DFT results

crystal; theory; remark; electron barrier [eV]; hole barrier [eV]
NbPd3(112)/Gd3GaO6(110); r²SCAN+rVV10 with HSE06 band edges; "this method failed a lab check: a barrier's change between two metals on one substrate; 4f levels left out"; 2.00; 3.33